Simulation summary

1. orthorhombic Na3SbS4 in #36, ion: Na, by: vacancy, directions: 3: r2SCAN (on a learned potential's structures, which DFT didn't relax again where its forces were small, with any size correction from that potential's own relaxations) 3D Na vacancy migration barrier 0.04 eV